{"formula": "Cu at the Σ5 (310)[001] symmetric tilt grain boundary in fcc Ir", "case": "substituting for Ir, 4.28 solute atoms per nm²", "xc": "PBEsol + Landauer transport", "remark": "the same calculation in r2SCAN missed its lab check on pure metals' clean boundaries; may not be converged", "Δγ_GB (specific resistance change from the clean GB) [fΩ m²]": -0.061, "area-specific resistance [fΩ m²]": 0.723, "average probability of electron reflection [%]": 59.8, "Landauer conductance per unit cross-sectional area [×10¹⁵ S/m²]": 0.8268}
{"formula": "HfZrO4", "sg": "Pc", "case": "Mg_Hf-Ta_Hf associate, ordered alloy, lowest-energy configuration for each charge state", "xc": "r2SCAN meta-GGA", "remark": "not checked against measurements", "relaxation volume of the defect with charge 0 [Å3]": -2.3}
{"formula": "interstitial hydrogen in amorphous indium tin zinc oxide (In:Sn:Zn = 1:1:1)", "case": "structure 3, 150 atoms per cell, E_F = E_C, μ = ½E(H2)", "xc": "r2SCAN meta-GGA", "remark": "a learned potential made the glass; the activation energy is too high, to judge by measurements on In-Ga-Zn oxides", "combined formation (lowest) and long-range migration energy, E_f + E_b, in the +1 charge state [eV]": -0.30}
{"formula": "α-GaN", "case": "Si_Ga-Vac_Ga associate, global-minimum configuration found for each charge state", "xc": "HSE06 hybrid DFT", "remark": "the spin is unsure; not checked against measurements", "ΔE_f (q = 0) at a hydrostatic volume change ΔV/V_0 = -1.5% [meV]": -55, "ΔE_f (q = 0) at a hydrostatic volume change ΔV/V_0 = +1.5% [meV]": 37, "E_form(ε_biax = -2%) − E_form(ε_biax = 0), (001) plane, q = 0 [meV]": -138, "E_form(ε_biax = +2%) − E_form(ε_biax = 0), (001) plane, q = 0 [meV]": 2, "change in defect formation energy at -1% strain under uniaxial stress along [100] for charge state 0, most favorable orientation [meV]": -37, "change in defect formation energy at +1% strain under uniaxial stress along [100] for charge state 0, most favorable orientation [meV]": -25}
{"formula": "aminated monoclinic-phase HfO2(001) surface with 3.8 nm⁻² bridging NH2 plus 3.8 nm⁻² bridging OH", "case": "loss peak (mostly the antisymmetric N-H stretch of NH2 bonded to two Hf) in the infrared difference spectrum (after less before, reacting groups only, field normal to the surface, 20 cm-1 line width) of the step N-H* + MoO2Cl2 → N-MoO2Cl* + HCl, supercell cross-section 1.1 nm²", "xc": "r²SCAN+rVV10", "remark": "not checked against measurements; the product may have lower forms", "magnitude of the negative IR difference peak per cell, as the intensity of one line of equal height [km/mol]": 2.5}
{"formula": "HfF4(-111)", "case": "reaction Hf* + 4 F* + 2 CH3OH(g) → Hf vacancy + HfF2(OCH3)2(g) + 2 HF(g) at a top Hf atom (originally bonded to 6 F), 1.78 nm² cell", "xc": "RPBE//r²SCAN+rVV10", "remark": "r2SCAN+rVV10 missed its lab check on which materials etch", "overall reaction energy per removed atom [eV]": 2.07}
{"formula": "the reaction WCl6(g) + 3/2 Si2H6(g) → W(s) + 3 SiCl2(g) + 9/2 H2(g)", "xc": "r²SCAN+rVV10//rev-vdW-DF2", "remark": "this method missed its lab check, putting depositions too far uphill", "ZPE-uncorrected reaction energy (electronic energies only) [eV]": 1.22, "Δ_rG at 200 °C, p_i = 1 bar for every gas [eV]": -2.33, "Δ_rG at 300 °C, p_i = 1 bar for every gas [eV]": -2.99, "Δ_rG at 400 °C, p_i = 1 bar for every gas [eV]": -3.66}
{"formula": "TaB2", "sg": "P6/mmm", "case": "one Cl atom captured by the B monovacancy, nearest neighbors of Cl: 1 B", "xc": "r2SCAN meta-GGA", "remark": "the real crystal is probably full of vacancies, unlike this ideal one", "ħω_min of the three Cl normal modes (frozen host) [meV]": 24, "Cl vibrational energy ħω (middle of three modes, frozen host lattice) [meV]": 26, "energy of the highest of the three local vibrational modes of Cl in a frozen host lattice [meV]": 59}
{"formula": "α-quartz SiO2", "case": "N_O-Na_i associate, charge +1, spin 1/2, about C1 symmetry, nucleus: Na with 5 O at 2.16 to 2.53 Å and 1 N at 2.43 Å, part of the defect, 2.43 Å from the atom with the most spin", "xc": "r²SCAN on HSE06 geometries", "sodium-23 electric quadrupole coupling constant eQV_zz/h [MHz]": -4.78, "net spin within the atom's Voronoi cell [electrons]": -0.002}
{"formula": "gaseous WF2Cl", "case": "name: chlorodifluorotungsten", "xc": "binary-encounter-Bethe (BEB) theory on G0W0 levels//ωB97X-D3(BJ)", "remark": "not checked against measurements", "maximum total electron ionization cross section σ_max [Å²]": 10.7, "electron energy at the peak of the ionisation cross section [eV]": 84}
{"formula": "Cu", "sg": "Fm-3m", "case": "brittle cleavage along a (100) sheet of Ta solutes occupying Cu lattice sites, Ta at the cleaved surface after relaxation, Ta areal density 3.92 nm⁻², i.e. 1 per 4 in-plane primitive cells, uncharged cell, interlayer spacing 1.79 Å at the cut", "xc": "r2SCAN meta-GGA", "Bader charge on Ta [e]": 0.98, "shortest tantalum-copper distance [Å]": 2.543, "height of tantalum relative to the outermost substrate atom [Å]": 0.16}
{"formula": "amorphous Ga2O3", "case": "O atom (bonded to 3 Ga; 3.68 Å from the defect) at an O vacancy (charge +2; the missing O was bonded to 3 Ga; nearest metals Ga at 1.6 Å, Ga at 2.1 Å, Ga at 2.2 Å, Ga at 3.1 Å and Ga at 3.3 Å)", "xc": "HSE06 on r²SCAN geometries", "remark": "such values missed their lab check; a learned potential made the glass; includes a lasting rearrangement of the glass", "electric quadrupole coupling constant C_Q of the O-17 nucleus [MHz]": 6.39}
{"formula": "monoclinic ZrO2", "case": "Si_Zr-O_i associate, charge +1, spin 1/2, about C1 symmetry, nucleus: O with 4 Zr at 2.13 to 2.27 Å, 3.62 Å from the atom with the most spin", "xc": "DD-PBE0 on HSE06 geometries", "¹⁷O isotropic hyperfine coupling constant [MHz]": -4.31, "uniaxial hyperfine constant b of the oxygen-17 nucleus (A∥ = a + 2b) [MHz]": -3.11, "¹⁷O quadrupolar coupling constant C_Q [MHz]": -0.77, "net spin within the atom's Voronoi cell [electrons]": 0.017}
{"formula": "otherwise clean AlAs(001)-c(4×4)β", "case": "reaction H* → H(g) (desorption of a radical) at a surface As atom, a neighbouring As bears nothing, the dimer is the middle one of its block, 1.28 nm² cell", "xc": "RPBE//r²SCAN+rVV10", "remark": "not checked against measurements; includes a rearrangement of the surface; the surface rearranged as it relaxed", "E_des [eV]": 1.55}
{"formula": "splitting of adsorbed C2 into 2 adsorbed carbon atoms on the (110) face of CoAl terminated by aluminum and cobalt", "xc": "rev-vdW-DF2", "remark": "not checked against measurements; the program warned about an electronic state", "Δ_rE for separately adsorbed species [eV]": -0.50}
{"formula": "In-Ga-Zn oxide (amorphous, 2:3:1 metal atomic ratio)", "case": "O vacancy holding one H (charge 0; as H on metal; the missing O was bonded to 3 In; nearest metals In at 2.0 Å, In at 2.1 Å, Ga at 2.4 Å, In at 2.6 Å and Ga at 3.1 Å)", "xc": "LAK on r²SCAN geometries", "remark": "not checked against measurements; a learned potential made the glass; it may ionize in a larger cell; this form is never the stable one in HSE06", "standard deviation of the full EPR spectrum due to In, Ga and H hyperfine splittings [mT]": 122.9, "rms width of the whole ESR spectrum from In, Ga and H hyperfine coupling with the dominant nucleus omitted [mT]": 29.0, "spin-density participation ratio normalised to a cell of about 170 atoms": 0.032}
{"formula": "second intermediate in the aqueous cleavage of the Si-N bond of SiCl(OH)2-NHSiH3 (a cluster model of nitride with leftover Cl) by H2F3⁻", "case": "3 further explicit waters, etchant at 1 mol/L, associative path; at this point: adduct", "xc": "B3LYP-D4/C-PCM", "Si–N distance to the leaving group [Å]": 1.932, "internuclear separation R(Si–F) of the new bond [Å]": 1.635, "angle between the newly formed bond and the leaving-group bond [°]": 88}
{"formula": "OH-terminated α-Al2O3(0001) with a bridging OH density of 15.3 nm⁻²", "case": "ordered monolayer of the aminosilane C16H34F3NSi (O-H* + R-SiMe2(NMe2) → O-SiMe2R* + HNMe2, R = 12,12,12-trifluorododecyl), surface density 3.41 molecules per nm², 2 in each cell", "xc": "optB88-vdW on rev-vdW-DF2 geometries", "remark": "this kind of calculation missed its lab check; such changes were mostly too negative", "coating-induced vacuum level shift without band bending [eV]": 2.16}
{"formula": "Ga-Zn-O in the amorphous phase (Ga:Zn at. ratio 1:5)", "case": "Zn atom (bonded to 4 O; 3.03 Å from the defect) at interstitial H (charge -1; as a hydroxyl; nearest metals Zn at 2.4 Å, Zn at 2.5 Å, Zn at 2.6 Å, Zn at 2.6 Å and Zn at 2.8 Å)", "xc": "r2SCAN meta-GGA", "remark": "not checked against measurements; a learned potential made the glass; it may ionize in a larger cell; metals trap two of the electrons, and in HSE06 such forms are almost never as stable as charge +1; includes a lasting rearrangement of the glass; without the cell's charged background, about 0.2 eV higher per unit of positive charge; with the core hole its sign may differ", "initial-state Zn 1s core-level shift (CLS) from the mean Zn binding energy in the defect-free film [eV]": 0.15, "Zn 1s binding energy shift in the initial-state approximation, relative to the same atom without the defect [eV]": 0.18}
{"formula": "InGaZnO4 (amorphous, quench rate = 3 K/ps)", "case": "O atom (neighbours Ga at 1.82 Å (which has 4 O), Zn at 2.04 Å (4 O), In at 2.15 Å (5 O); 4.0 Å from the defect) at an O vacancy (charge 0; the missing O was bonded to 2 In and 1 Zn; nearest metals Zn at 1.6 Å, In at 1.9 Å, In at 1.9 Å, Ga at 3.3 Å and Zn at 3.6 Å), broadened by 1 eV, energy scale aligned to the experimental peak of ZnO", "xc": "LAK with a full core hole on r²SCAN geometries", "remark": "not checked against measurements; a learned potential made the glass", "X-ray absorption cross section at the single peak of the oxygen K edge [Mb]": 0.93}
{"formula": "H-terminated Ge(111) (one H per surface Ge atom)", "case": "band of the rock of CH3 bonded to Si (the 3rd highest in wavenumber of 3 such; one mode per cell) at the reacting site after the step Ge-H* + SiMe3(NMe2) → Ge-SiMe3* + HNMe2, supercell cross-section 1.2 nm²", "xc": "r²SCAN+rVV10", "remark": "not checked against measurements; the product may have lower forms", "IR band intensity per simulation cell (electric field along the surface normal) [km/mol]": 0.0}
{"formula": "an extra Sr atom in amorphous Si2N2O", "case": "charge 0, mean over cells' lowest sites", "xc": "HSE06 on r²SCAN geometries", "remark": "not checked against measurements; a learned potential made the glass; the guest binds to a flaw of the glass in some cells; the glass settled further in some cells", "solution energy relative to an isolated Sr atom [eV]": -3.25}
{"formula": "V_O–2F complex near the interface of m-HfO2(001) on a-SiO2", "case": "m-HfO2 side of interface 1, defect-interface separation 2.5 Å", "xc": "TASK", "remark": "one site in one model; involves a charge at which the stack's own anions bond to each other; the same calculation in HSE06 missed its lab check", "E_t − E_V (+2/+1, m-HfO2) [eV]": 0.11}
{"formula": "amorphous Ga-Zn oxide (Ga:Zn = 2:1)", "case": "O atom (bonded to 2 Ga and 1 Zn; 3.17 Å from the defect) at interstitial H (charge -1; as a hydroxyl; nearest metals Zn at 2.3 Å, Ga at 2.5 Å, Ga at 3.1 Å, Zn at 3.4 Å and Ga at 3.4 Å)", "xc": "HSE06 on r²SCAN geometries", "remark": "such values missed their lab check; a learned potential made the glass; metals trap two of the electrons", "electric quadrupole coupling constant C_Q of the O-17 nucleus [MHz]": 5.72}
{"formula": "adsorbate-free Mo(110)", "case": "Ti atom (bonded to 4 F, and to Mo of the surface) of intact adsorbed TiF4, surface coverage 0.89 nm⁻²", "xc": "RPBE ΔSCF on r²SCAN+rVV10 geometries", "remark": "its lab check passed, but had no case like this; its calibration, in a metal, may not carry over; less sure for a transition metal in a compound", "Ti 2p3/2 binding energy (referenced to the Fermi level, calibrated to one measured line) [eV]": 455.39}
{"formula": "C", "sg": "Fd-3m", "case": "Al on C's site next to B on C's site, charge -1, spin 1/2, about C3v symmetry, nucleus: B with 3 C at 1.54 Å and 1 Al at 1.86 Å, part of the defect and with the most spin", "xc": "r²SCAN on HSE06 geometries", "remark": "in a test radical the isotropic part was over 25% off the all-electron value", "¹¹B isotropic HFCC [MHz]": 68.7, "dipolar hyperfine coupling T of ¹¹B (A∥ = a_iso + 2T) [MHz]": 43.9}
{"formula": "Ga-Zn-O in the amorphous phase (Ga:Zn at. ratio 1:1)", "case": "Ga atom (bonded to 5 O; 3.27 Å from the defect) at an O vacancy holding one H (charge +1; as H on metal; the missing O was bonded to 1 Ga and 3 Zn; nearest metals Zn at 2.0 Å, Zn at 2.0 Å, Ga at 2.1 Å, Zn at 2.1 Å and Ga at 3.2 Å)", "xc": "LAK on r²SCAN geometries", "remark": "such values missed their lab check; a learned potential made the glass", "⁷¹Ga quadrupole coupling C_Q (eQV_zz/h) [MHz]": -24.3}
{"formula": "amorphous Ga-Zn oxide (Ga:Zn = 1:2)", "case": "Ga atom (with a share of the trapped electrons; neighbours O at 1.90, 1.90, 2.08 and 2.12 Å; nearest metal Zn at 2.85 Å; 1.8 Å from the defect) at an O vacancy (charge 0; the missing O was bonded to 1 Ga and 3 Zn; nearest metals Zn at 1.6 Å, Zn at 1.7 Å, Ga at 1.8 Å, Zn at 2.3 Å and Zn at 3.5 Å)", "xc": "HSE06 on r²SCAN geometries", "remark": "such values missed their lab check; a learned potential made the glass; the sign means little, as η is near 1", "⁷¹Ga quadrupole coupling C_Q (eQV_zz/h) [MHz]": 7.8, "EFG tensor asymmetry": 0.92}
{"formula": "4H-SiC", "sg": "P63mc", "case": "C on Si's site next to F on C's site, 4H polytype, charge 0, spin 1/2, on the hexagonal site of Si and the quasi-cubic site of C, about Cs symmetry, nucleus: Si with 4 C at 1.88 to 1.90 Å, 2.64 Å from the atom with the most spin, mean of 2 alike", "xc": "DD-PBE0 on HSE06 geometries", "net spin within the atom's Voronoi cell [electrons]": 0.036}
{"formula": "Ce(C2HO4)(H2O)8³⁺ (aq)", "case": "capped square antiprismatic, singlet, ligand bound by 1 carboxyl O, protonated at carboxyl O; ligand, in any protonation state: oxalate", "xc": "ωB97M-V/SMD//B3LYP-D4 with 12 explicit outer waters", "net IAO charge on the outer-sphere waters [e]": 0.87}
{"formula": "surface reaction Al(C2H5)2Cl* → Al(C2H5)Cl* + C2H5* over Al-terminated D0_23-ZrAl3(110)", "xc": "r²SCAN+rVV10//rev-vdW-DF2", "remark": "the same calculation in rev-vdW-DF2 missed its lab check; no saddle was found on the path; the top lies below the separated reactants or products", "E_a along the proposed path (from the adsorbed reactant) [eV]": -0.01, "E_a,app along the proposed path (gas-phase reactant as reference) [eV]": -1.77}
{"formula": "SiH3SiHSiH3 on CoSi(100) (Co/Si termination) precovered by 1,4-diisopropyl-1,4-diazabutadiene at 0.6 per nm²", "case": "1.56 nm² cell, iPr-dad: 1,4-diisopropyl-1,4-diazabutadiene", "xc": "rev-vdW-DF2", "nearest-neighbour Si_ads–Co_surf distance [Å]": 2.29, "shortest Si(adsorbate)–Si(surface) bond length [Å]": 2.67, "nearest-neighbour H_ads–Co_surf distance [Å]": 1.53, "length of the longest Si-H bond within the adsorbed species [Å]": 1.88, "longest Si-Si bond length in the adsorbate [Å]": 2.44}